* La8P3NTe4 (space group R-3m), neutral Te vacancy (site 2 of 2), 32-atom cell, from the pure elements: r²SCAN+SOC (remark: doubtful: it includes the strain energy of another functional's geometry) formation enthalpy 4.2 eV